## NaBiZrTiO6 in Cm
TPSS results
remark: doubtful: it includes the strain energy of another functional's geometry
energy of mixing from NaBiTi2O6 and NaBiZr2O6 in the C2/m structure: 4.627 meV/atom